Calculated properties

We ran r2SCAN+rVV10 on a shorted capacitor of wurtzite Al0.67Sc0.33N (0001) between Zr-ended ZrB2(0001) electrodes (8 cation planes thick, ordered alloy with zigzag chains of the rarer cation, AlB2-type ZrB2 strained to fit the film, abrupt single-domain model) (remark: not checked against measurements; carriers spilled into the film in r2SCAN+rVV10, so barriers and fields reflect a pinned band edge, not the interface) and found that its out-of-plane electric field E_film (negative if opposed to the polarization P) is 8.8 MV/cm.
We ran r2SCAN on r2SCAN+rVV10 geometries on Zr in place of Hf at the 180° domain wall on (010) in polar orthorhombic (Pca21) Hf0.5Zr0.5O2 (with the tetragonal pattern kept and the polar layers in register, cations ordered in planes that alternate along c, charge 0, defect at (0, 0, 0) of the non-polar parent's cell, one defect per 53 Å² of wall) (remark: not checked against measurements) and found that its binding energy of the defect to the domain wall, positive for attraction is 0.023 eV and its defect energy offset between the two domains, magnitude is 0.000 eV.
When a full inhibitor layer of pyrrole (bound by pyrrole → C4H4N* + H*, opening a bond of the surface) on amorphous Si3N4 with 4.3 NH2 and 4.3 NH per nm² (1.16 nm² cell, 1.7 molecules per nm²) is calculated with r2SCAN+rVV10 (remark: one more molecule would fit; one patch of a glass that a learned potential made; sensitive to the site; the slab has a lower form; this layer may not form), the top of the occupied states of the slab on the absolute (vacuum) energy scale is -5.11 eV and the conduction-band edge of the slab with respect to the vacuum level is -0.96 eV.
We ran DFT-r2SCAN on ruthenium on the zirconium site (Ru_Zr) in ZrO2 [P42/nmc] (remark: the spin is unsure) and found that its Ru local moment for q = +2 (PAW sphere) is 1.28 Bohr magnetons, its Ru local moment for q = +1 (PAW sphere) is 2.16 Bohr magnetons and its Ru local moment for q = -1 (PAW sphere) is 0.85 Bohr magnetons.
When a Ga atom (bonded to 4 O; 3.96 Å from the defect) at an O vacancy holding two H (charge 0; as two H on metals; the missing O was bonded to 2 Ga and 1 Zn; nearest metals Ga at 1.9 Å, Zn at 2.1 Å, Ga at 2.5 Å, Ga at 3.1 Å and Zn at 3.4 Å) in amorphous InGaZnO4 (a-InGaZnO4) is calculated with LAK on r2SCAN geometries (remark: such values missed their lab check; a learned potential made the glass), the ⁷¹Ga quadrupolar coupling constant C_Q is 16.1 MHz.
When a C atom (in C6H15InN; bonded to 2 H and 2 C) of reacted (3-dimethylaminopropyl)dimethylindium (split into C6H15InN (on Cu) and CH3 (on Cu)) on clean Cu(111) (coverage 1.14 per nm²) is calculated with r2SCAN ΔSCF on r2SCAN+rVV10 geometries (remark: its lab check passed, but had no case like this; other products may be lower), the BE(C 1s) relative to the Fermi edge with single-line experimental calibration is 284.65 eV.
When the gas-phase dissociation AlPhCl2⁻ → AlCl2⁻ + Ph is calculated with ωB97M-V//ωB97X-D3(BJ) (remark: not checked against measurements), the fragmentation energy at 0 K is 2.53 eV.
When a (001)-oriented SrTiO3/CaZrO3 perovskite superlattice (1 and 1 cation planes in turn, stress-free, space group Pc, pseudocubic axes a ≤ b, single domain at 0 K and fixed strain) is calculated with DFT-PBEsol (remark: the same calculation in r2SCAN+rVV10 missed its lab check; a very soft mode makes the permittivity uncertain normal to the layers; the cell is polar, so this may be a frozen ferroelectric's response; omits the quantum motion that keeps real SrTiO3 non-polar), the static relative permittivity ε_r (lowest principal value) is 33.8, the middle eigenvalue of the static dielectric tensor is 51.1 and the static relative permittivity ε_r (maximum principal value) is 100.